First-principles data

We ran LAK on r²SCAN geometries on an O atom (bonded to 1 In, 1 Ga and 1 Zn at 1.83 to 2.17 Å) in a-InGaZnO4 (low density, 4.75 g/cc) (non-defective cell, melt-quench realization 7) (remark: such values missed their lab check; a learned potential made the glass) and found that its ¹⁷O QCC (C_Q) is 3.47 MHz.